Relaxed structures from a DFT study of MoF6 adsorbed on Ge(100)-(2×1), with one OH and one H on each dimer, and every OH on the same side of the row

They can include metastable forms and reference structures, such as a clean host or a free molecule. Learned potentials proposed many of the starting structures, and made any amorphous part.

A slab (F6Ge56H24MoO4), relaxed in r2SCAN+rVV10 with the first 32 atoms held:
91
Lattice="11.3135 0 0 0 11.3135 0 0 0 32" pbc="T T F"
H 3.679 0.85 5.012
H 9.329 0.845 5
H 4.81 1.982 5.005
H 10.466 1.981 5.005
H 0.845 3.673 5
H 6.507 3.678 5.011
H 1.98 4.81 5.005
H 7.639 4.811 5.005
H 3.673 6.502 5
H 9.335 6.507 5.012
H 4.809 7.638 5.005
H 10.467 7.639 5.005
H 0.85 9.335 5.012
H 6.502 9.33 5
H 1.982 10.467 5.005
H 7.637 10.466 5.005
Ge 2.828 0 5.94
Ge 8.485 0 5.94
Ge 0 2.828 5.94
Ge 5.657 2.828 5.94
Ge 2.828 5.657 5.94
Ge 8.485 5.657 5.94
Ge 0 8.485 5.94
Ge 5.657 8.485 5.94
Ge 1.414 1.414 7.354
Ge 7.071 1.414 7.354
Ge 4.243 4.243 7.354
Ge 9.899 4.243 7.354
Ge 1.414 7.071 7.354
Ge 7.071 7.071 7.354
Ge 4.243 9.899 7.354
Ge 9.899 9.899 7.354
Ge 11.29 0.02 8.763
Ge 8.497 2.802 8.758
Ge 2.807 2.853 8.762
Ge 0.024 5.649 8.76
Ge 5.633 5.676 8.764
Ge 2.843 8.453 8.757
Ge 8.467 8.507 8.765
Ge 5.689 11.297 8.756
Ge 4.269 1.432 10.082
Ge 7.067 4.237 10.093
Ge 9.916 7.089 10.101
Ge 1.399 9.877 10.086
Ge 9.884 1.409 10.25
Ge 1.416 4.257 10.249
Ge 4.228 7.06 10.254
Ge 7.076 9.907 10.254
Ge 8.525 5.626 11.429
Ge 2.884 11.263 11.39
Ge 5.645 2.853 11.498
Ge 11.302 8.506 11.516
Ge 8.48 0.006 11.737
Ge 11.294 2.846 11.677
Ge 2.81 5.664 11.741
Ge 5.657 8.476 11.681
Ge 1.494 1.304 12.841
Ge 7.16 6.976 12.911
Ge 6.995 1.509 13.032
Ge 9.83 4.313 13.036
Ge 4.178 9.947 13.006
Ge 4.302 4.206 13.083
Ge 1.319 7.144 13.056
Ge 9.941 9.842 13.101
Ge 3.353 2.195 14.144
Ge 0.604 10.824 14.214
Ge 5.16 0.477 14.276
Ge 7.967 3.354 14.308
Ge 6.236 5.182 14.274
Ge 10.779 6.171 14.318
Ge 8.963 7.912 14.268
Ge 2.328 8.994 14.295
F 2.467 4.95 15.477
H 5.457 0.15 15.743
H 8.35 2.984 15.747
H 2.703 8.669 15.748
O 0.47 0.437 15.779
O 2.544 2.372 15.834
H 11.123 5.802 15.765
O 6.072 6.029 15.842
H 1.706 1.863 15.94
O 8.382 8.342 15.902
F 4.448 3.602 16.206
H 7.681 7.728 16.169
H 5.583 5.526 16.509
H 0.148 11.244 16.533
Mo 2.791 4.054 17.091
F 1.077 3.344 17.353
F 4.095 5.196 17.817
F 1.829 5.455 17.834
F 3.264 2.901 18.438

A slab (F6Ge56H24MoO4), relaxed in r2SCAN+rVV10 with the first 32 atoms held:
91
Lattice="11.3135 0 0 0 11.3135 0 0 0 32" pbc="T T F"
H 3.679 0.85 5.012
H 9.329 0.845 5
H 4.81 1.982 5.005
H 10.466 1.981 5.005
H 0.845 3.673 5
H 6.507 3.678 5.011
H 1.98 4.81 5.005
H 7.639 4.811 5.005
H 3.673 6.502 5
H 9.335 6.507 5.012
H 4.809 7.638 5.005
H 10.467 7.639 5.005
H 0.85 9.335 5.012
H 6.502 9.33 5
H 1.982 10.467 5.005
H 7.637 10.466 5.005
Ge 2.828 0 5.94
Ge 8.485 0 5.94
Ge 0 2.828 5.94
Ge 5.657 2.828 5.94
Ge 2.828 5.657 5.94
Ge 8.485 5.657 5.94
Ge 0 8.485 5.94
Ge 5.657 8.485 5.94
Ge 1.414 1.414 7.354
Ge 7.071 1.414 7.354
Ge 4.243 4.243 7.354
Ge 9.899 4.243 7.354
Ge 1.414 7.071 7.354
Ge 7.071 7.071 7.354
Ge 4.243 9.899 7.354
Ge 9.899 9.899 7.354
Ge 11.291 0.018 8.762
Ge 8.5 2.797 8.757
Ge 2.811 2.851 8.764
Ge 0.033 5.642 8.759
Ge 5.633 5.677 8.762
Ge 2.839 8.459 8.758
Ge 8.464 8.509 8.762
Ge 5.68 11.307 8.762
Ge 4.256 1.433 10.104
Ge 7.054 4.22 10.084
Ge 9.924 7.091 10.086
Ge 1.409 9.893 10.095
Ge 9.889 1.404 10.25
Ge 4.224 7.062 10.249
Ge 7.072 9.911 10.247
Ge 1.422 4.249 10.255
Ge 8.537 5.607 11.39
Ge 2.864 11.284 11.432
Ge 5.641 2.854 11.517
Ge 11.3 8.515 11.503
Ge 8.472 0.006 11.731
Ge 0.004 2.817 11.681
Ge 2.822 5.661 11.743
Ge 5.636 8.498 11.673
Ge 7.145 6.958 12.841
Ge 1.5 1.316 12.922
Ge 6.98 1.486 13.042
Ge 9.84 4.292 12.998
Ge 1.33 7.16 13.036
Ge 4.17 9.961 13.03
Ge 4.287 4.186 13.114
Ge 9.951 9.863 13.089
Ge 9 7.86 14.138
Ge 6.274 5.164 14.224
Ge 5.132 0.503 14.305
Ge 3.313 2.246 14.275
Ge 7.993 3.332 14.283
Ge 10.803 6.135 14.278
Ge 2.31 9.003 14.307
Ge 0.582 10.828 14.283
H 5.504 0.119 15.743
H 8.367 3.006 15.736
H 11.108 5.795 15.739
H 2.694 8.638 15.747
O 6.184 6.066 15.807
O 8.164 8.148 15.772
O 0.415 0.343 15.86
O 2.743 2.659 15.917
H 7.441 7.508 15.961
H 2.037 2.048 16.178
F 10.441 8.843 16.174
H 5.892 5.539 16.559
F 8.491 10.528 16.575
H 0.012 11.113 16.553
Mo 9.091 9.047 17.523
F 9.481 7.257 17.753
F 7.278 8.857 17.874
F 10.423 10.282 18.008
F 9.074 9.023 19.364

A slab (F6Ge56H24MoO4), relaxed in r2SCAN+rVV10 with the first 32 atoms held:
91
Lattice="11.3135 0 0 0 11.3135 0 0 0 32" pbc="T T F"
H 3.679 0.85 5.012
H 9.329 0.845 5
H 4.81 1.982 5.005
H 10.466 1.981 5.005
H 0.845 3.673 5
H 6.507 3.678 5.011
H 1.98 4.81 5.005
H 7.639 4.811 5.005
H 3.673 6.502 5
H 9.335 6.507 5.012
H 4.809 7.638 5.005
H 10.467 7.639 5.005
H 0.85 9.335 5.012
H 6.502 9.33 5
H 1.982 10.467 5.005
H 7.637 10.466 5.005
Ge 2.828 0 5.94
Ge 8.485 0 5.94
Ge 0 2.828 5.94
Ge 5.657 2.828 5.94
Ge 2.828 5.657 5.94
Ge 8.485 5.657 5.94
Ge 0 8.485 5.94
Ge 5.657 8.485 5.94
Ge 1.414 1.414 7.354
Ge 7.071 1.414 7.354
Ge 4.243 4.243 7.354
Ge 9.899 4.243 7.354
Ge 1.414 7.071 7.354
Ge 7.071 7.071 7.354
Ge 4.243 9.899 7.354
Ge 9.899 9.899 7.354
Ge 11.295 0.023 8.765
Ge 2.805 2.848 8.762
Ge 8.517 2.815 8.757
Ge 0.01 5.63 8.758
Ge 5.636 5.682 8.764
Ge 2.854 8.477 8.759
Ge 8.461 8.504 8.764
Ge 5.671 11.281 8.757
Ge 4.227 1.39 10.085
Ge 7.096 4.263 10.088
Ge 9.892 7.063 10.095
Ge 1.432 9.917 10.098
Ge 1.4 4.237 10.248
Ge 9.904 1.423 10.253
Ge 4.245 7.085 10.251
Ge 7.056 9.888 10.253
Ge 5.712 2.776 11.389
Ge 0.043 8.451 11.422
Ge 2.815 0.02 11.516
Ge 8.469 5.687 11.509
Ge 11.308 2.836 11.736
Ge 2.81 5.673 11.677
Ge 5.639 8.493 11.744
Ge 8.485 11.304 11.678
Ge 4.323 4.13 12.84
Ge 9.99 9.799 12.898
Ge 7.009 1.462 13.005
Ge 9.824 4.336 13.035
Ge 1.344 7.138 13.033
Ge 1.452 1.354 13.099
Ge 7.121 7.036 13.104
Ge 4.147 9.973 13.057
Ge 6.179 5.019 14.147
Ge 3.427 2.34 14.212
Ge 5.156 0.511 14.294
Ge 7.988 3.305 14.276
Ge 10.797 6.181 14.31
Ge 9.07 8.013 14.274
Ge 2.291 8.996 14.314
Ge 0.472 10.736 14.264
H 5.53 0.187 15.747
H 8.282 2.978 15.743
H 11.183 5.815 15.749
O 3.281 3.263 15.776
O 5.387 5.179 15.832
F 5.27 7.786 15.752
H 2.628 8.621 15.76
O 8.932 8.883 15.831
H 4.537 4.692 15.919
O 11.198 11.154 15.898
H 10.489 10.541 16.15
F 7.36 6.35 16.334
H 2.955 2.753 16.526
H 8.333 8.463 16.466
F 3.89 6.367 17.219
Mo 5.719 6.748 17.245
F 6.834 8.223 17.59
F 6.22 5.3 18.257
F 5.133 7.409 18.866

A slab (F6Ge56H24MoO4), relaxed in r2SCAN+rVV10 with the first 32 atoms held:
91
Lattice="11.3135 0 0 0 11.3135 0 0 0 32" pbc="T T F"
H 3.679 0.85 5.012
H 9.329 0.845 5
H 4.81 1.982 5.005
H 10.466 1.981 5.005
H 0.845 3.673 5
H 6.507 3.678 5.011
H 1.98 4.81 5.005
H 7.639 4.811 5.005
H 3.673 6.502 5
H 9.335 6.507 5.012
H 4.809 7.638 5.005
H 10.467 7.639 5.005
H 0.85 9.335 5.012
H 6.502 9.33 5
H 1.982 10.467 5.005
H 7.637 10.466 5.005
Ge 2.828 0 5.94
Ge 8.485 0 5.94
Ge 0 2.828 5.94
Ge 5.657 2.828 5.94
Ge 2.828 5.657 5.94
Ge 8.485 5.657 5.94
Ge 0 8.485 5.94
Ge 5.657 8.485 5.94
Ge 1.414 1.414 7.354
Ge 7.071 1.414 7.354
Ge 4.243 4.243 7.354
Ge 9.899 4.243 7.354
Ge 1.414 7.071 7.354
Ge 7.071 7.071 7.354
Ge 4.243 9.899 7.354
Ge 9.899 9.899 7.354
Ge 11.288 0.019 8.765
Ge 8.5 2.807 8.767
Ge 2.809 2.85 8.764
Ge 0.015 5.647 8.768
Ge 5.638 5.674 8.766
Ge 2.847 8.46 8.763
Ge 8.466 8.51 8.769
Ge 5.687 11.291 8.762
Ge 4.26 1.42 10.082
Ge 7.066 4.24 10.104
Ge 9.902 7.089 10.11
Ge 1.402 9.888 10.088
Ge 1.41 4.246 10.242
Ge 4.245 7.066 10.249
Ge 9.883 1.401 10.252
Ge 7.083 9.907 10.262
Ge 2.851 11.293 11.419
Ge 5.663 2.817 11.487
Ge 8.489 5.659 11.466
Ge 11.304 8.507 11.507
Ge 11.299 2.827 11.691
Ge 2.827 5.653 11.713
Ge 5.664 8.485 11.71
Ge 8.487 -0.001 11.763
Ge 1.498 1.329 12.921
Ge 4.302 4.164 13.017
Ge 9.823 4.307 13.006
Ge 7.146 7.004 13.014
Ge 1.351 7.141 13.015
Ge 4.175 9.972 12.995
Ge 6.994 1.489 13.064
Ge 9.967 9.839 13.104
Ge 3.33 2.271 14.245
Ge 5.115 0.504 14.291
Ge 7.972 3.365 14.3
Ge 6.189 5.133 14.266
Ge 10.837 6.128 14.277
Ge 9.061 7.873 14.314
Ge 2.342 8.985 14.277
Ge 0.617 10.807 14.266
F 8.618 0.228 15.592
H 5.415 0.081 15.73
H 8.385 3.082 15.744
H 11.199 5.755 15.719
H 2.731 8.629 15.718
O 0.507 0.262 15.881
O 2.811 2.771 15.88
O 5.74 5.74 15.885
O 8.783 8.053 16.057
H 2.151 2.152 16.226
H 8.015 8.584 16.302
H 5.303 5.069 16.422
H 0.061 11.033 16.546
F 6.963 1.45 17.215
F 7.254 10.135 17.239
Mo 8.391 0.292 17.443
F 9.538 1.727 17.556
F 9.857 10.46 17.605
F 8.123 0.262 19.249

A slab (F6Ge56H24MoO4), relaxed in r2SCAN+rVV10 with the first 32 atoms held:
91
Lattice="11.3135 0 0 0 11.3135 0 0 0 32" pbc="T T F"
H 3.679 0.85 5.012
H 9.329 0.845 5
H 4.81 1.982 5.005
H 10.466 1.981 5.005
H 0.845 3.673 5
H 6.507 3.678 5.011
H 1.98 4.81 5.005
H 7.639 4.811 5.005
H 3.673 6.502 5
H 9.335 6.507 5.012
H 4.809 7.638 5.005
H 10.467 7.639 5.005
H 0.85 9.335 5.012
H 6.502 9.33 5
H 1.982 10.467 5.005
H 7.637 10.466 5.005
Ge 2.828 0 5.94
Ge 8.485 0 5.94
Ge 0 2.828 5.94
Ge 5.657 2.828 5.94
Ge 2.828 5.657 5.94
Ge 8.485 5.657 5.94
Ge 0 8.485 5.94
Ge 5.657 8.485 5.94
Ge 1.414 1.414 7.354
Ge 7.071 1.414 7.354
Ge 4.243 4.243 7.354
Ge 9.899 4.243 7.354
Ge 1.414 7.071 7.354
Ge 7.071 7.071 7.354
Ge 4.243 9.899 7.354
Ge 9.899 9.899 7.354
Ge 11.295 0.019 8.764
Ge 8.509 2.81 8.762
Ge 2.807 2.85 8.755
Ge 0.015 5.639 8.758
Ge 5.636 5.68 8.764
Ge 2.847 8.473 8.765
Ge 8.462 8.504 8.758
Ge 5.678 11.284 8.755
Ge 4.235 1.401 10.075
Ge 7.082 4.252 10.096
Ge 9.898 7.077 10.092
Ge 1.417 9.907 10.107
Ge 1.414 4.246 10.238
Ge 7.061 9.885 10.248
Ge 9.901 1.412 10.253
Ge 4.245 7.079 10.253
Ge 5.671 2.796 11.424
Ge 2.84 0.007 11.481
Ge 8.489 5.671 11.479
Ge 0.01 8.475 11.462
Ge 0.012 2.835 11.699
Ge 2.81 5.675 11.691
Ge 5.643 8.492 11.733
Ge 8.482 11.292 11.69
Ge 4.303 4.156 12.93
Ge 1.486 1.36 13.025
Ge 6.996 1.453 12.989
Ge 9.858 4.327 13.002
Ge 1.342 7.15 13.032
Ge 9.97 9.821 12.992
Ge 4.157 9.973 13.047
Ge 7.155 7.038 13.052
Ge 6.258 5.018 14.086
Ge 3.406 2.311 14.242
Ge 8.031 3.28 14.221
Ge 0.527 10.788 14.242
Ge 5.159 0.506 14.301
Ge 10.812 6.165 14.303
Ge 9.053 7.969 14.3
Ge 2.293 9.01 14.295
F 4.99 7.278 15.588
H 8.302 2.99 15.701
H 11.192 5.779 15.739
H 2.604 8.676 15.748
H 5.531 0.172 15.751
O 0.118 0.076 15.882
O 3.065 3.019 15.893
F 5.807 4.997 15.853
O 8.702 8.618 15.923
H 8.097 8.056 16.43
H 10.871 10.769 16.364
H 2.579 2.422 16.473
H 3.422 4.516 16.531
O 3.45 5.467 16.847
F 6.714 6.936 17.24
Mo 4.887 6.483 17.318
F 3.66 7.878 17.452
F 5.455 4.936 18.184
F 5.01 7.048 19.075

A slab (F6Ge56H24MoO4, net moment 1 μB), relaxed in r2SCAN+rVV10 with the first 32 atoms held:
91
Lattice="11.3135 0 0 0 11.3135 0 0 0 32" pbc="T T F"
H 3.679 0.85 5.012
H 9.329 0.845 5
H 4.81 1.982 5.005
H 10.466 1.981 5.005
H 0.845 3.673 5
H 6.507 3.678 5.011
H 1.98 4.81 5.005
H 7.639 4.811 5.005
H 3.673 6.502 5
H 9.335 6.507 5.012
H 4.809 7.638 5.005
H 10.467 7.639 5.005
H 0.85 9.335 5.012
H 6.502 9.33 5
H 1.982 10.467 5.005
H 7.637 10.466 5.005
Ge 2.828 0 5.94
Ge 8.485 0 5.94
Ge 0 2.828 5.94
Ge 5.657 2.828 5.94
Ge 2.828 5.657 5.94
Ge 8.485 5.657 5.94
Ge 0 8.485 5.94
Ge 5.657 8.485 5.94
Ge 1.414 1.414 7.354
Ge 7.071 1.414 7.354
Ge 4.243 4.243 7.354
Ge 9.899 4.243 7.354
Ge 1.414 7.071 7.354
Ge 7.071 7.071 7.354
Ge 4.243 9.899 7.354
Ge 9.899 9.899 7.354
Ge 11.287 0.018 8.769
Ge 2.81 2.85 8.768
Ge 8.498 2.808 8.77
Ge 0.015 5.649 8.77
Ge 5.638 5.673 8.77
Ge 2.846 8.458 8.765
Ge 8.466 8.511 8.773
Ge 5.689 11.292 8.763
Ge 4.263 1.421 10.083
Ge 7.063 4.237 10.109
Ge 9.904 7.091 10.113
Ge 1.4 9.884 10.088
Ge 1.412 4.248 10.242
Ge 9.88 1.399 10.253
Ge 4.245 7.065 10.25
Ge 7.085 9.91 10.264
Ge 2.855 11.289 11.413
Ge 5.661 2.816 11.502
Ge 8.487 5.662 11.467
Ge 11.301 8.51 11.518
Ge 11.298 2.827 11.693
Ge 2.828 5.653 11.725
Ge 5.664 8.488 11.717
Ge 8.484 0.002 11.783
Ge 1.502 1.328 12.901
Ge 4.3 4.165 13.031
Ge 9.822 4.307 13.004
Ge 7.15 7.01 13.013
Ge 1.351 7.142 13.022
Ge 4.174 9.975 12.997
Ge 6.989 1.489 13.086
Ge 9.972 9.847 13.12
Ge 5.111 0.498 14.313
Ge 3.322 2.261 14.261
Ge 7.982 3.362 14.316
Ge 6.208 5.131 14.282
Ge 10.842 6.118 14.285
Ge 9.072 7.866 14.341
Ge 2.346 8.986 14.287
Ge 0.632 10.817 14.284
F 8.707 0.321 15.45
H 5.401 0.056 15.744
H 11.208 5.733 15.721
H 2.745 8.625 15.722
H 8.409 3.109 15.756
O 0.568 0.298 15.878
O 2.741 2.73 15.877
O 5.746 5.748 15.888
O 8.782 7.995 16.074
H 2.08 2.095 16.191
H 8.148 8.676 16.351
H 5.576 5.048 16.528
H 0.024 11.146 16.536
F 6.954 1.467 17.048
F 7.319 10.148 16.998
Mo 8.427 0.338 17.314
F 9.923 10.494 17.449
F 9.555 1.8 17.499
F 8.151 0.271 19.117
